Simulation summary

## chlorine on the Si(111) surface strained by −1%
VASP (PBE) results
remark: counted from the hydrogen-terminated face
surface stress increment: -0.386 N/m

## C-terminated 3C-SiC(111) surface functionalized with a 1:1:1 CN/F/P monolayer at a strain of −1%
DFT (PBEsol) results
remark: counted from the hydrogen-terminated face
surface stress increment: -4.35 N/m

## slab of Ge(111) (surface site fractions ⅔ P and ⅓ Cl, lattice strain +0.5%)
VASP (PBE) results
remark: counted from the hydrogen-terminated face
surface stress increment: 2.95 N/m

## CH3-terminated Si(111) at a strain of −2.5%
Our DFT code (LDA) results
remark: counted from the hydrogen-terminated face
surface stress increment: 0.180 N/m

## diamond (111) with mixed F/H/N termination (1/3 ML each) under −1% strain
Our DFT code (LDA) results
remark: counted from the hydrogen-terminated face
surface stress increment: 5.66 N/m

## diamond (111) terminated with ⅓ ML each of F, H and NC under −1% strain
Our DFT code (LDA) results
remark: counted from the hydrogen-terminated face
surface stress increment: -2.28 N/m

## (111)-oriented silicon with a mixed monolayer (⅓ F, ⅔ OCH3) under an applied strain of +1%
Our DFT code (LDA) results
remark: counted from the hydrogen-terminated face
surface stress increment: -0.401 N/m

## ⅓ CN + ⅓ H + ⅓ NH2 on diamond (111) at −2.5% strain
Our DFT code (LDA) results
remark: counted from the hydrogen-terminated face
surface stress increment: -0.737 N/m

## Si(111) terminated with 2/3 Br and 1/3 NC
DFT (PBEsol) results
remark: counted from the hydrogen-terminated face
surface stress increment: -0.284 N/m

## CN on the C face of 3C-SiC(111)
Our DFT code (LDA) results
remark: counted from the hydrogen-terminated face
surface stress increment: -1.89 N/m

## ⅔ CH3 + ⅓ H on Ge(111) at +0.5% strain
VASP (PBE) results
remark: counted from the hydrogen-terminated face
surface stress increment: -0.0915 N/m

## ⅔ CH3 + ⅓ SiH3 on Si(111) at +0.5% strain
DFT (PBEsol) results
remark: counted from the hydrogen-terminated face
surface stress increment: -0.440 N/m

## ⅓ H + ⅓ OLi + ⅓ SiH3 on the Si face of 3C-SiC(111) at −0.5% strain
DFT (PBEsol) results
remark: counted from the hydrogen-terminated face
surface stress increment: -0.296 N/m

## C-polar 3C-SiC(111) surface with a mixed 2:1 H/Cl termination
DFT (PBEsol) results
remark: counted from the hydrogen-terminated face
surface stress increment: 0.0595 N/m

## ⅔ CN + ⅓ Sb on the Si face of 3C-SiC(111) at −0.5% strain
DFT (PBEsol) results
remark: counted from the hydrogen-terminated face
surface stress increment: -5.28 N/m

## ⅔ CH3 + ⅓ CN on Ge(111) at +1% strain
DFT (PBEsol) results
remark: counted from the hydrogen-terminated face
surface stress increment: -0.0169 N/m

## Si(111) surface functionalized with an equimolar H/OH/SH monolayer at a strain of +2%
DFT (PBEsol) results
remark: counted from the hydrogen-terminated face
surface stress increment: 0.208 N/m

## ⅓ H + ⅓ NC + ⅓ OH on the Si face of 3C-SiC(111)
VASP (PBE) results
remark: counted from the hydrogen-terminated face
surface stress increment: -0.491 N/m

## mixed H/SH-terminated diamond (111) surface (H:SH = 2:1)
DFT (PBEsol) results
remark: counted from the hydrogen-terminated face
surface stress increment: -0.978 N/m

## Si-face 3C-SiC(111) with mixed Br/H/OLi termination (1/3 ML each) under −2.3% strain
DFT (PBEsol) results
remark: counted from the hydrogen-terminated face
surface stress increment: -1.02 N/m

## CF3-terminated Ge(111) at a strain of −0.5%
Our DFT code (LDA) results
remark: counted from the hydrogen-terminated face
surface stress increment: -2.64 N/m

## 1:1:1 Br/N/OH-terminated Ge(111) surface (ε = +2.5%)
Our DFT code (LDA) results
remark: counted from the hydrogen-terminated face
surface stress increment: 2.80 N/m

## C-polar 3C-SiC(111) surface with a mixed 2:1 H/Cl termination
DFT (PBEsol) results
remark: counted from the hydrogen-terminated face
surface stress increment: 0.0489 N/m